crystal & space group & functional & remark & result \\
\hline
Ca2CoNi3As4 & P-4m2 & r²SCAN & metallic, and in good metals electrons carry most of the heat & ratio of bulk modulus to shear modulus 2.23; compressional wave velocity 5.21 km/s; shear-wave speed c_s 2.76 km/s; average speed of sound 3.08 km/s; T_D 363 K; glass limit of κ_lat 0.93 W/m·K \\
Ca2Au3In4Ge2 (calcium gold indium germanide) & Cmmm, no. 65 & r²SCAN & - & hyperbolic bandwidth 0.00 eV; average interband contribution to Im(ε) in the 800–2500 nm range 32 \\
intermetallic Ru2ZrGa & P4/mmm, no. 123 & r²SCAN & - & real permittivity ε′ at 633 nm 15; ε_2 at 633 nm 20 \\
Mg4ZrTa3N8 (magnesium zirconium tantalum nitride) & R-3m, no. 166 & r²SCAN & - & L* value 41; color coordinate a* 29; b* (CIELAB color) -20; chroma in the CIE L*a*b* colour space 35 \\
intermetallic La2Ir3PtSn4 & P-4m2, no. 115 & r²SCAN & - & D(E_F) 0.55 per eV per atom \\
La2Pd5Ga & I4mm & r²SCAN & - & hyperbolic bandwidth 0.00 eV; average interband contribution to Im(ε) in the 800–2500 nm range 39 \\
HfTa2Ru & Immm & r²SCAN & - & D(E_F) 0.45 per eV per atom \\
intermetallic Hf5MnZn4 & P4/mmm, no. 123 & r²SCAN & - & (ρλ)_max (worst transport axis) 103 ×10⁻¹⁶ Ω m² \\